When the point defect $\mathrm{In_{Al}}$ (8-fold site) in RuRh$_2$Al$_3$ in P4/mmm (1 in 12) is calculated with DFT (r2SCAN), the density of states within about 0.4 eV of the Fermi level is 0.286 states/eV per atom.

When the point defect $\mathrm{V_{Al}}^{0}$ (next to 6 Al, 3 Cr and 3 Ti) in Ti$_3$CrAl$_2$C$_2$ in P3m1 (32-atom cell) is calculated with DFT-PBEsol, the density of states within about 0.4 eV of the Fermi level is 0.600 states/eV per atom, the spin polarisation near the Fermi level is 1.33 %, the net spin moment of the cell is 0.636 μB and the largest spin moment on one atom is 0.185 μB.

We ran TASK on a neutral La vacancy (next to 4 Ge, 4 La, 8 Ni and 6 P) in La2Ni4GeP3 in P4mm (30-atom cell) and found that its density of states within about 0.4 eV of the Fermi level is 0.561 states/eV per atom.

When Hf substituting for Sn in Ba2ScSnO6 in Fm-3m (1 in 4) is calculated with r2SCAN+SOC, the density of states within about 0.4 eV of the Fermi level is 0.721 states/eV per atom.